First-principles data

According to HSE06 with spin-orbit coupling, Cu2KRbTe2 [Cm] has a calculated energy band gap of 1.2 eV.

At the DFT (PBEsol) level, AcB2Ni2 [I4/mmm] shows a G-modulus of 52 GPa and an E-modulus of 137 GPa.